Simulation summary

## amorphous Ga-Zn mixed oxide with a molar Ga-to-Zn ratio of 1:1, Ga atom (with a share of the trapped electrons; neighbours O at 1.83, 1.91 and 1.97 Å; nearest metal Zn at 2.34 Å; 4.07 Å from the defect) at interstitial H (charge -1; as a hydroxyl; nearest metals Zn at 2.2 Å, Zn at 2.3 Å, Zn at 2.4 Å, Zn at 2.5 Å and Zn at 2.8 Å)
DFT-r2SCAN results
remark: such values missed their lab check; a learned potential made the glass; metals trap two of the electrons; includes a lasting rearrangement of the glass; the sign means little, as η is near 1
⁷¹Ga quadrupole coupling constant (C_Q): -30.0 MHz
electric-field-gradient (EFG) asymmetry η: 0.97

## H interstitial near the Ge(110) interface with GeO<sub>2</sub>, 0.9 Å into the amorphous GeO2 from interface 2, bonded to 1 O at charge +1, bonded to 1 O at charge -1, Fermi level at the VBM of Ge, against H2 molecules
DFT-HSE06 results
remark: one site in one model; not checked against measurements
E<sub>form</sub>(q = +1): -0.19 eV

## sphalerite-type cadmium telluride, Te<sub>i</sub> defect, net spin moment: 0 μB for charge +2, 1 μB for charge +1
DFT-HSE06 results
remark: the same atoms are lower as another defect
ΔQ in the one-dimensional configuration coordinate diagram (+2/+1): 18.01 amu^½ Å
maximum atomic displacement between charge states +2 and +1: 1.00 angstrom

## cassiterite (tin dioxide), Ni<sub>Sn</sub> defect, charge +1, spin 1/2, about C2v symmetry, nucleus: O with 1 Ni at 1.93 Å and 2 Sn at 2.30 Å, with the most spin
r²SCAN on HSE06 geometries results
remark: in a test radical the isotropic part was over 25% off the all-electron value
¹⁷O isotropic hyperfine coupling constant: -81.1 MHz
anisotropic ¹⁷O hyperfine coupling constant b (A∥ = a + 2b): -97.2 MHz

## rhombohedral ZnInGaO<sub>4</sub> (indium gallium zinc oxide) (space group R3m), Gd<sub>In</sub> defect, ordered approximant, 1×10²⁶ neutral defects/m³
PBEsol (partly with r²SCAN force constants) + T-matrix and Boltzmann transport results
remark: the same calculation in r2SCAN missed its lab check; the real, disordered material conducts heat much less well
average rate of phonon scattering by defects at 0.5 THz from bond-stiffness changes alone: 0.0028 ns⁻¹
average rate of phonon scattering by defects at 1 THz from bond-stiffness changes alone: 0.043 ns⁻¹
average rate of phonon scattering by defects at 1.5 THz from bond-stiffness changes alone: 0.23 ns⁻¹
average rate of phonon scattering by defects at 2 THz from bond-stiffness changes alone: 0.95 ns⁻¹
average rate of phonon scattering by defects at 3 THz from bond-stiffness changes alone: 13 ns⁻¹
average rate of phonon scattering by defects at 4 THz from bond-stiffness changes alone: 21 ns⁻¹

## the reaction MoH2Cp2* → MoHCp2* + H* on Si-terminated tetragonal MoSi2(112) precovered with 6.1 Cl per nm², 1.65 nm² cell
optB88-vdW//rev-vdW-DF2 results
remark: the same calculation in rev-vdW-DF2 missed its lab check on clean surfaces' barriers; the surface itself rearranges; the layer rearranges into a higher form than its reference, and a lower one may exist; the search may have missed a lower arrangement of the layer; may include a further rebuilding of the surface; getting through the layer probably has a higher barrier
E<sub>TS</sub> relative to the gas-phase reactant: -0.56 eV

## zinc-blende gallium arsenide (space group F-43m), C<sub>As</sub>–V<sub>As</sub> pair, spin-polarized, total moment 0 μB at charge state 0 and 1 μB at charge state -1, not the lowest-energy structure but a metastable one at charge state 0
DFT-r2SCAN results
remark: one charge is never the lowest (negative U); such values missed their lab check
free-to-bound emission linewidth at 0 K (hole capture in charge state -1): 0.12 eV

## the aqueous cleavage of the Si-O bond of Si(OH)F2-OH by F⁻ with NH4⁺, 3 further explicit waters, etchant at 1 mol/L, its parts already together, an alternative to the lowest path found, associative path
r²SCAN-D4/SMD//B3LYP-D4 results
remark: this method missed its lab check
Gibbs free energy barrier at 25 °C (largest rise from the reactants or any preceding minimum): 55.1 kJ mol⁻¹

## vacuum-separated ZrO<sub>2</sub> (011) slab containing 8 cation planes and constructed from the non-centrosymmetric orthorhombic structure (space group Pca2_1), polar c axis, -3% in-plane biaxial strain, unpassivated
r²SCAN+rVV10 results
remark: not checked against measurements; it may have no barrier to the lower form; only metastable
average bond length d<sub>avg</sub> in cation layer 7 counted from the face on the positive side of the polarization: 2.119 angstrom
average bond length d<sub>avg</sub> in cation layer 8 counted from the face on the positive side of the polarization: 2.082 angstrom

## the gas-phase ion-pair formation e⁻ + CoCp(C4H6) → Co(C4H6)⁺ + Cp⁻ + e⁻, ligand: butadiene
PBE0-D3(BJ)//ωB97X-D3(BJ) results
remark: not checked against measurements
thermochemical threshold at 0 K: 8.33 eV

## amorphous oxide with a metal composition of In:Ga:Zn = 2:1:3, Zn atom (neighbours O at 1.90, 1.92 and 1.97 Å; H at 1.76 Å; nearest metal Zn at 2.87 Å; 1.76 Å from the defect) at an O vacancy holding one H (charge +1; as H on metal; the missing O was bonded to 2 In and 2 Zn; nearest metals Zn at 1.8 Å, In at 2.0 Å, In at 2.5 Å, Zn at 2.7 Å and In at 3.5 Å)
HSE06 ΔSCF on r²SCAN geometries results
remark: not checked against measurements; a learned potential made the glass; without the cell's charged background, about 0.2 eV higher per unit of positive charge
ΔBE(Zn 2p) relative to the Zn mean in the defect-free film: 0.36 eV

## gaseous IrCp(NCMe)⁺, doublet, rearranged, cation of: (acetonitrile)(cyclopentadienyl)iridium
ωB97X-D3(BJ) results
energy of zero-point vibrations: 3.593 eV

## amorphous In-Zn mixed oxide with a molar In-to-Zn ratio of 1:5, Zn atom (with a share of the trapped electrons; neighbours O at 1.97, 1.99 and 2.07 Å; nearest metal Zn at 2.51 Å; 1.59 Å from the defect) at an O vacancy (charge 0; the missing O was bonded to 4 Zn; nearest metals Zn at 1.6 Å, Zn at 1.8 Å, Zn at 1.8 Å, Zn at 2.2 Å and Zn at 2.7 Å)
HSE06 ΔSCF on r²SCAN geometries results
remark: not checked against measurements; a learned potential made the glass; it may ionize in a larger cell
ΔBE(Zn 2p) relative to the Zn mean in the defect-free film: 0.03 eV

## amorphous oxide with a metal composition of In:Ga:Zn = 4:1:1, In atom (bonded to 5 O; to 4 O without the defect; 2.70 Å from the defect) at an O vacancy holding two H (charge +2; as one H on metal and a hydroxyl; the missing O was bonded to 4 In; nearest metals In at 2.1 Å, In at 2.3 Å, In at 2.5 Å, In at 2.6 Å and Ga at 3.3 Å)
DFT-r2SCAN results
remark: not checked against measurements; a learned potential made the glass; without the cell's charged background, about 0.2 eV higher per unit of positive charge; with the core hole its sign may differ
initial-state indium 1s core-electron binding energy minus its mean value in the film without defects: 0.29 eV
change in the atom's initial-state In 1s binding energy on introducing the defect: 0.29 eV

## tetragonal Al<sub>2</sub>SbAs (space group P-4m2), Mg<sub>Al</sub> defect, ordered alloy, chemical potentials referenced to the elemental phases
rev-vdW-DF2 with HSE06 band edges results
remark: not checked against measurements
midgap formation energy: 0.30 eV
defect charge state q (E<sub>F</sub> at midgap): -1 e

## clean (100) face of silicon with p(2×2)-ordered buckled dimers, band of the C-C stretch of CH3 bonded to C (mixed with the rock of CH3 bonded to C; the highest in wavenumber of 3 such; 3 modes per cell) at the reacting site after the step Hf(NEtMe)4 → Hf(NEtMe)3* + NEtMe*, 1.2 nm² supercell
r²SCAN+rVV10 results
remark: the product may have lower forms
bond length averaged over the stretching bonds: 1.521 angstrom
Cartesian interatomic force constant along the bond: 18.1 eV/Å²
weight of the assigned motion in the band: 38 %

## tetragonal W<sub>2</sub>N (ditungsten nitride) (space group I4<sub>1</sub>/amd), vanadium incorporated on the W sublattice
DFT-r2SCAN results
remark: not checked against measurements; the host's order may not be its lowest; the ideal crystal is unstable in this method
solution energy of V relative to bulk V and bulk W: -1.57 eV

## α-PdCl<sub>2</sub>(110) slab, reaction PdI* + Cl* → Pd vacancy + PdClI(g) at a top Pd atom (originally bonded to 4 Cl), surface unit cell of 1.55 nm²
r²SCAN+rVV10 results
remark: not checked against measurements; another spin state is close in energy
desorption energy (E<sub>des</sub>) of the etch product: 5.24 eV

## Cr at the Σ13 (431)[-111] symmetric tilt grain boundary in bcc Mo, substituting for Mo 2.3 Å from the boundary plane, one solute atom per 1.01 nm²
DFT-r2SCAN results
remark: this method missed its lab check
ΔE<sub>seg</sub> (bulk Mo substitutional reference, negative = exothermic segregation): -0.12 eV

## cubic Ta (tantalum) (space group Im-3m), Y diffusing by the vacancy mechanism, on the Ta sublattice, in a pair with one Ta vacancy
RPBE on r²SCAN geometries results
remark: not checked against measurements
activation energy for migration in three dimensions: 0.94 eV
peak energy of the highest impurity–vacancy exchange step, measured from the most strongly bound impurity–vacancy pair: 0.19 eV

## gas-phase dissociation Pt(OH)(acac) → Pt(acac) + OH, acac: acetylacetonato
ωB97M-V//ωB97X-D3(BJ) results
remark: not checked against measurements
D_0: 3.54 eV

## first-formed intermediate in the aqueous reaction of HF<sub>2</sub>⁻ with the SiGe model cluster SiH<sub>2</sub>(GeH<sub>3</sub>)-GeH<sub>3</sub> that breaks the silicon–germanium bond, 4 further explicit waters, etchant at 1 mol/L, associative path; at this point: adduct
B3LYP-D4/C-PCM results
Si–Ge(leaving group) distance: 2.540 angstrom
Si–F bond distance (new bond): 1.857 angstrom
angle between the newly formed bond and the leaving-group bond: 177 deg

## amorphous In-Ga mixed oxide with a molar In-to-Ga ratio of 3:1, Ga atom (bonded to 4 O; 2.89 Å from the defect) at an O vacancy (charge 0; the missing O was bonded to 4 In; nearest metals In at 1.7 Å, In at 2.3 Å, In at 2.6 Å, In at 2.7 Å and Ga at 2.9 Å)
LAK on r²SCAN geometries results
remark: such values missed their lab check; a learned potential made the glass; it may ionize in a larger cell
⁷¹Ga quadrupole coupling constant (C_Q): 21.7 MHz

## β-Si<sub>3</sub>N<sub>4</sub>(0001) surface with NH<sub>2</sub> and NH densities of 6.0 and 6.0 nm⁻², then with 0.7 nm⁻² of HF added, recoil ejection of SiF(NH2) from the surface, T = 0 K, supercell area 1.50 nm², one trajectory following a 13.35 eV outward normal recoil of the whole SiF(NH<sub>2</sub>) species, with its Si atom 1.57 Å deeper than the topmost atom and 2 Si–N bonds to the surface
r²SCAN molecular dynamics results
remark: may be off, as the trajectory didn't conserve energy well
ΔE<sub>pot</sub> at 184.28 fs: 8.05 eV
ΔE<sub>pot</sub> at 237.38 fs: 8.50 eV